DFT-r2SCAN run on GeSeY [I4/mmm] finished: reflectivity for light of wavelength 450 nm = 32 %, reflectivity for light of wavelength 550 nm = 42 %, reflectivity for light of wavelength 633 nm = 53 %, reflectivity for light of wavelength 650 nm = 54 %
r²SCAN+rVV10 run on Cl₃CuGaI [P1] finished: electron effective mass = 0.53 mₑ
DFT-r2SCAN run on Ge₃OY₅ [P6₃/mcm] finished: elastic constant C11 = 198 GPa, elastic constant C12 = 49.8 GPa, elastic constant C13 = 42.4 GPa, elastic constant C33 = 154 GPa, elastic constant C44 = 59.7 GPa
DFT-r2SCAN run on Bi₂K₂O₆Pb [C2/m] finished: computed Eg (direct) = 1.88 eV, computed Eg (with SOC) = 1.65 eV
DFT-r2SCAN run on AuCa₄Ga [C2/c] finished: occupation n_5d per Au atom = 9.9, occupied Au 5d band center relative to the Fermi level = -4.70 eV, occupation n_4s per Ga atom = 1.7, occupied Ga 4s band center relative to the Fermi level = -5.75 eV, occupation n_4p per Ga atom = 3.4, occupied Ga 4p band center relative to the Fermi level = -1.19 eV
r²SCAN shifted to the HSE06 gap run on AgRhSe₂ [C2/m] finished: long-wavelength limit of the optical refractive index n∞ = 4.01, ε∞ = 16.0, real part of the complex refractive index at 589 nm = 4.30, optical birefringence (λ → ∞) = 0.293, birefringence at a wavelength of 589 nm = 1.615, photon energy hν at the 1 per micron onset of direct absorption = 1.22 eV
DFT-r2SCAN run on CoSn₂ [I4/mcm] finished: elastic constant C11 = 222 GPa, elastic constant C12 = 47.9 GPa, elastic constant C13 = 53.0 GPa, elastic constant C33 = 191 GPa, elastic constant C44 = 53.0 GPa, elastic constant C66 = 70.0 GPa
r²SCAN+rVV10 run on CsSb₂TlZn₂ [P-3m1] finished: volume per atom = 32.0 Å³ per atom
DFT-r2SCAN run on Pd3AgZn [C2/m] finished: reflectivity for light of wavelength 450 nm = 53 %, reflectivity for light of wavelength 550 nm = 59 %, reflectivity for light of wavelength 633 nm = 61 %, reflectivity for light of wavelength 650 nm = 62 %
DFT-r2SCAN run on PdPtAgGa [P4mm] (remark: metallic, and in good metals electrons carry most of the heat) finished: electron thermal conductivity ke at 300 K (WF law) = 150 W m-1 K-1, bulk-to-shear modulus ratio = 3.11, longitudinal sound velocity vL = 4.19 km s⁻¹, shear sound velocity = 1.99 km s⁻¹, mean sound velocity vm = 2.24 km s⁻¹, Debye temp. = 269 K, minimum lattice thermal conductivity κ_min = 0.74 W m-1 K-1
DFT-r2SCAN run on AuNiZn₆ [C2/m] finished: λ_dip (reflectance) = 550 nm, dip reflectance = 58 %
DFT-r2SCAN run on MgPd8As2 [Cm] finished: formation energy = -0.41 eV atom⁻¹
r²SCAN+rVV10 run on BeBi₂Fr₄ [R-3m] finished: occupation n_6s per Bi atom = 1.7, band center ε_6s − E_VBM of occupied Bi states = -9.64 eV, occupation n_6p per Bi atom = 4.3, band center ε_6p − E_VBM of occupied Bi states = -0.82 eV
DFT-r2SCAN run on hexagonal GaMnNi [P6₃/mmc] (remark: metallic, and in good metals electrons carry most of the heat) finished: bulk-to-shear modulus ratio = 2.05, longitudinal sound velocity vL = 5.40 km s⁻¹, shear sound velocity = 2.94 km s⁻¹, mean sound velocity vm = 3.27 km s⁻¹, Debye temp. = 415 K, minimum lattice thermal conductivity κ_min = 1.1 W m-1 K-1
r²SCAN+U run on Cs2KVF6 [R-3m] finished: on-site magnetic moment m_V = 1.55 μ_B
r²SCAN+U run on CoF₅La [C2/c] finished: occupation n_2p per F atom = 5.6, band center ε_2p − E_VBM of occupied F states = -3.76 eV